DFT results

| crystal | space group | functional | enthalpy of mixing ΔH$_{mix}$ from the P2/m end members BiSbSe$_{2}$Te and BiSbS$_{2}$Te [meV per atom] |
|---|---|---|---|
| Bi2Sb2SeS3Te2 | Pm | DFT-LDA | -0.519 |